Simulation summary

With rev-vdW-DF2, we obtain for the reaction MoO(acac)* → Mo(acac)* + O* on Mo(321) (acac: acetylacetonate) (remark: this method puts whole depositions too far uphill) a reaction energy (each species adsorbed separately) of 0.38 eV. Calculations on an inhibitor layer of butylphosphonic acid (bound by BuPO3H2 + OH* → PC4H10O3* + H2O) on a-WO<sub>3</sub> surface (4.1 OH nm⁻²) representing the native oxide of tungsten (1.46 nm² surface unit cell) with r²SCAN+rVV10 (remark: this method missed its lab check on layers' densities and losses; one patch of a glass that a learned potential made) yield a reaction energy per added molecule (from 0 to 0.7 per nm²) of -1.20 eV. With HSE06 ΔSCF on r²SCAN+rVV10 geometries, we obtain for an O atom (in C5H8O2; bonded to H and C; accepting an H bond from O, donating an H bond to O) of reacted acetylacetone (enol) (inserted into a surface Si-Si bond) on Si(100)-(2×1), with one OH and one H on each dimer, and every OH on the same side of the row (coverage 0.85 per nm²) (remark: not checked against measurements; other products may be lower) a core-level O 1s binding-energy shift (relative to O bonded to H and C in gaseous Hacac) of -1.07 eV. With rev-vdW-DF2, we obtain for one Rh atom filling a single Al vacancy 2.1 Å beneath the Al/Ni-terminated (110) facet of NiAl a height of Rh above the clean surface's top atoms of -2.13 Å, a displacement of Rh from the lattice site of 0.01 Å, a distance from Rh to the nearest Ni of 2.52 Å, a distance from Rh to the nearest Al of 2.76 Å, a Bader charge of Rh of -0.82 e and a largest displacement of a host atom of 0.16 Å. Calculations on W(CO)<sub>6</sub> on chlorinated r-TiO<sub>2</sub>(110) with terminal and bridging Cl densities of 2.6 and 2.6 nm⁻² (molecular adsorption, coverage 0.87 nm⁻²) with r²SCAN+rVV10 yield a shortest bond from adsorbate O to surface Ti of 2.28 Å, a largest change in W-C bond length on adsorption of -0.047 Å and a largest change in C-O bond length on adsorption of 0.019 Å. Calculations on the aqueous conversion of [VO2(C3H4O4)(H2O)3]⁺ (distorted octahedral, singlet, ligand bound by 1 carboxyl O, protonated at carboxyl O ×2) to [VO(C3H4O4)(OH)2(H2O)]⁺ (octahedral, singlet, ligand bound by 2 carboxyl O, protonated at carboxyl O ×2) (balanced by liquid water; ligand, in any protonation state: malonate) with r²SCAN-D4/SMD//B3LYP-D4 with no outer waters (remark: not checked against measurements) yield a standard Gibbs energy change at 25 °C of -6.2 kJ/mol. Calculations on aqueous [Co(C3H2O4)2(H2O)2]²⁻ (octahedral, quartet, ligand bound by 4 carboxyl O; ligand, in any protonation state: malonate) with ωB97M-V/SMD//B3LYP-D4 with no outer waters yield a Wiberg bond order from Co to the ligand's carboxyl O of 0.19 and a Wiberg bond order from Co to water of 0.12. Calculations on an O vacancy with added 2 H near the interface of orthorhombic Hf0.5Zr0.5O2(100) on amorphous SiO2 (d = 0.3 Å from interface 1, in the o-Hf<sub>0.5</sub>Zr<sub>0.5</sub>O<sub>2</sub> region) with HISS (remark: one site in one model; the passivant doesn't stay bonded at the defect; not checked against measurements) yield a passivation reaction energy (negative if exothermic) exchanging atoms with H2 molecules (Fermi level at mid-gap of orthorhombic Hf0.5Zr0.5O2) of -0.86 eV. With B3LYP-D4/C-PCM, we obtain for the first transition state in the aqueous cleavage of the Si-O bond of SiF3-OGe(OH)3 (a cluster model of SiGe's oxide) by HF with H3O⁺ (3 further explicit waters, etchant at 1 mol/L, its parts already together, associative path; at this point: Si-F forms and H transfer) a Si-O distance (bond to the leaving group) of 1.597 Å, a magnitude of the imaginary frequency of 93 cm-1, a Si-F distance (forming bond) of 2.373 Å and an angle between the forming bond and the bond to the leaving group of 82 degrees. With r²SCAN ΔSCF, we obtain for the H–vacancy complex (H<sub>i</sub>–V<sub>Mg</sub>) in MgO (magnesium oxide) (Fm-3m) (charge -1, atom: Mg with 6 O at 1.99 to 2.11 Å, 4.2 Å from the defect) (remark: such values missed their lab check, which had only other elements; the frozen core may make Mg's shifts 10 to 20% too large) a core-level Mg 2p binding-energy shift (relative to the perfect crystal) of -0.67 eV, an initial-state part of the Mg 2p shift (relative to the perfect crystal) of -0.65 eV and a final-state (screening) part of the Mg 2p shift (relative to the perfect crystal) of -0.02 eV. With B2GP-PLYP-D3(BJ)//ωB97X-D3(BJ), we obtain for the gas-phase ion-pair formation e⁻ + ZnCl(StBu) → Zn(StBu)⁺ + Cl⁻ + e⁻ (remark: not checked against measurements) a thermochemical threshold energy at 0 K of 8.43 eV. With r²SCAN, we obtain for V<sub>O</sub>-mediated C<sub>O</sub> diffusion in sapphire (alumina) (path: the lowest for long-range travel, charge -2) (remark: a rival form or path lies close; it may have changed its form; not checked against measurements) a migration barrier at +2% biaxial strain in the (001) plane of 4.479 eV. Calculations on a Ga atom (bonded to 5 O at 1.84 to 2.18 Å) in amorphous indium gallium zinc oxide with an atomic ratio of In:Ga:Zn = 2:3:1 (quenched, defect-free, sample ID 1) with LAK on r²SCAN geometries (remark: such values missed their lab check; a learned potential made the glass) yield a quadrupole coupling C_Q of ⁷¹Ga of -17.1 MHz. With PBE0-D3(BJ), we obtain for the gas-phase reaction Te(CF3)Cl → TeCl + CF3 a Te-C distance to the leaving ligand in the reactant of 2.179 Å, a total Wiberg-Mayer bond order to the leaving ligand of 0.88, a relaxed force constant of the bond that breaks of 198 N/m, a Bader charge on the leaving ligand in the reactant of -0.30 e and an electronic dissociation energy to unrelaxed fragments of 229 kJ/mol. With LAK ΔSCF on r²SCAN geometries, we obtain for an O atom (bonded to 3 Al at 1.75 to 1.97 Å; 5.5 Å into the amorphous Al2O3 from the electrode's outer plane) in a stack of TiN(001)/amorphous Al<sub>2</sub>O<sub>3</sub>/TiN(001) with an excess of 5.2 O atoms nm⁻² (remark: atoms' shifts narrowly missed their lab check; one small model of the interface; the stack has a lower, rebuilt form; the shift's zero is unsure by a few tenths of an eV) a core-level O 1s binding-energy shift (relative to the mean line 3 to 5.5 Å from the metal in the amorphous Al2O3) of 0.80 eV. Calculations on adsorbed cyclo[C(CH)CCCHCH] on the Si-terminated IrSi(011) surface (axes b < a < c) with rev-vdW-DF2 yield a shortest bond from adsorbate C to surface Si of 1.87 Å, a shortest bond from adsorbate C to surface Ir of 2.04 Å, a longest C-H bond length within the adsorbate of 1.10 Å and a longest C-C bond length within the adsorbate of 1.48 Å.